Computed values

Ti at the [1-210](10-11) STGB in hcp Ru (tilt axis [1-210], boundary plane (10-11)), one solute atom per 0.66 nm² by GGA-PBEsol (remark: the same calculation in r2SCAN missed its lab check) => segregation energy from a substitutional site in bulk Ru (negative if bound) (most stable site) -0.27 eV